r2SCAN+rVV10 gives SrCaLaI7 (C2/m) a cell volume per atom of 67.2 Å^3/atom.